1. H-covered (000-1) surface of the 4H polytype of SiC, with bilayer steps, reaction CH3(g) + H* → CH4(g) (abstraction by a radical) at a surface Si atom at a step's edge, lateral cell area of 2.62 nm²: transition-state theory on ωB97M-V//r²SCAN+rVV10 with a CCSD(T) cluster correction (remark: r2SCAN+rVV10 missed its lab check on barriers) log10(rate/s⁻¹) per free site from the gas at 1 Torr, 1100 °C 3.3, log10(rate/s⁻¹) per free site from the gas at 1 Torr, 1350 °C 3.6, log10(rate/s⁻¹) per free site from the gas at 1 Torr, 1600 °C 3.8
2. hydroxylated α-cristobalite SiO$_2$(101) with 4.9 single silanols per nm², etch step (*O)3SiF + HF(g) → (*O)2SiF2 + *OH (HF breaking the Si-O back bond), A = 1.63 nm² per surface cell: transition-state theory on rev-vdW-DF2//r²SCAN+rVV10 (remark: r2SCAN+rVV10 missed its lab check on barriers) log10(rate/s⁻¹) per free site, from the gas at 1 Torr and 25 °C -12.0, log10(rate/s⁻¹) per free site, from the gas at 1 Torr and 250 °C -5.8, log10(rate/s⁻¹) per free site, from the gas at 1 Torr and 600 °C -2.4, log10 of the first-order rate constant in s⁻¹ for reaction of the adsorbed reactant at 25 °C -11.8, log10 of the first-order rate constant in s⁻¹ for reaction of the adsorbed reactant at 250 °C -1.5, log10 of the first-order rate constant in s⁻¹ for reaction of the adsorbed reactant at 600 °C 4.0
3. dimer-reconstructed Si(100)-(2×1) surface with each dimer atom capped by one F, etch step (*Si)2(*SiF)Si• + C2F6(g) → (*Si)2(*SiF)SiF + CF3(CF2)(g) (the dangling bond taking F from C2F6), A = 1.18 nm² per surface cell: transition-state theory on RPBE//r²SCAN+rVV10 (remark: r2SCAN+rVV10 missed its lab check on barriers; its electronic state is in doubt; semilocal DFT tends to lower or remove radicals' barriers) log10(rate/s⁻¹) per free site, from the gas at 1 Torr and 25 °C -18.8, log10(rate/s⁻¹) per free site, from the gas at 1 Torr and 250 °C -9.8, log10(rate/s⁻¹) per free site, from the gas at 1 Torr and 600 °C -4.8
4. Si(001)-(2×1):H, reaction SiHCl(g) + H* → SiH2Cl* (insertion in a surface bond) at a surface Ge atom next to Si, lateral cell area of 2.36 nm²: transition-state theory on ωB97M-V//r²SCAN+rVV10 (remark: not checked against measurements; a lower path may exist) log10(rate/s⁻¹) per free site from the gas at 1 Torr, 400 °C 3.7, log10(rate/s⁻¹) per free site from the gas at 1 Torr, 600 °C 3.3, log10(rate/s⁻¹) per free site from the gas at 1 Torr, 800 °C 3.1, log10(rate/s⁻¹) per free site from the gas at 1 Torr, 1000 °C 3.0, log₁₀ of the first-order rate constant for reaction from the adsorbed state, in s⁻¹, at 400 °C 9.7, log₁₀ of the first-order rate constant for reaction from the adsorbed state, in s⁻¹, at 600 °C 10.5
5. hydrogen-terminated germanium (111) with one Ge-H bond per top-layer atom, etch step (*Ge)SiHF2 + H2O(g) → *GeH + SiHF2(OH)(g) (H2O breaking the last Si-Ge back bond), 1.25 nm² slab model: transition-state theory on RPBE//r²SCAN+rVV10 (remark: r2SCAN+rVV10 missed its lab check on barriers) log10(r/s⁻¹) for barrier crossing per vacant site from the gas at 1 Torr and 25 °C -18.6, log10(r/s⁻¹) for barrier crossing per vacant site from the gas at 1 Torr and 250 °C -9.9, log10(r/s⁻¹) for barrier crossing per vacant site from the gas at 1 Torr and 600 °C -5.2